Simulation summary

gaseous Rh(CH3C(O)O)F5 / r²SCAN-D4//ωB97X-D3(BJ) (remark: the doublet is spin-contaminated, so the true gap may be twice this) / doublet-minus-quartet energy 31.9 kJ/mol